Simulation summary

ordered CsI₀.₈Cl₀.₂ [R3̄m] was studied in PBE, where its density ρ equals 3.52 g cm⁻³, its decomposition energy (negative if stable) equals 8 meV/atom and its cohesion energy equals 2.68 eV per atom.
Within r²SCAN, YNiGa₄ [Cmcm] is found to have a density ρ of 7.02 g cm⁻³, a decomposition energy (negative if stable) of 8 meV/atom, a cohesion energy of 3.92 eV per atom and a D(E_F) of 0.30 per eV per atom.